DFT-PBE gives rhombohedral Fe5NiO8 in R-3m (+1% equibiaxial strain in (0001), other strain components zero) (remark: not the ground state; doubtful) a net magnetization of 1.66 μB/atom.
PBEsol+U gives tetragonal Hf2GeTiO8 in P-4m2 (at the lattice parameters of Hf2ZrTiO8) a calculated energy band gap of 0.85 eV.
MACE-MPA-0+D3(BJ) (machine-learned potential) gives Zn4SSe3 in R3m (remark: without LO-TO splitting) a highest Γ-point phonon frequency of 317 cm⁻¹.
DFT-PBEsol gives tetragonal V2O2Se in I4_1md (at 1.5 gigapascals) a unit cell dimension a of 5.581 Å, a unit-cell parameter c of 8.905 Å, a ρ_calc of 5.097 g/cm3, a mean nearest-neighbour distance of 1.977 Å, a d_min(V–first shell) of 1.872 Å and a longest V–neighbour distance in the first coordination sphere of 1.888 Å.
DFT-r2SCAN gives Cd3ZnS4 in P-43m (at 6 GPa) a volume of 21.9 Å³ per atom.
GFN1-xTB (tight binding) gives trigonal GeSi3 in P3m1 (at 2 gigapascals) a lowest Γ-point phonon frequency excluding acoustic modes (imaginary reported as negative) of 72.12 cm⁻¹.
PET-OMat-S (machine-learned potential) predicts that monoclinic Hf2TiCrN4 in P2/m (biaxially strained by +1% in the (100) plane) has a volume of 10.6 Å³ per atom.
rev-vdW-DF2 predicts that hexagonal CrNbS4 in P-6m2 (remark: doubtful) has a D(E) averaged from about 0.2 eV below to about 0.2 eV above E_F of 0.474 states/eV per atom.